Calculated properties

r²SCAN predicts that TlLu(CO3)2 (space group C2/c, no. 15) has a vibrational free energy (50 K) of 95 meV/atom, a vibrational free energy (100 K) of 91 meV/atom, a vibrational free energy (200 K) of 77 meV/atom, a vibrational free energy (298 K) of 56 meV/atom, a vibrational free energy (600 K) of -41 meV/atom and a vibrational free energy (1000 K) of -218 meV/atom.